Computed values

We ran r2SCAN meta-GGA on triclinic Al7RhTi8N16 [P-1, triclinic] and found that its formation energy per atom is -1.43 eV atom⁻¹.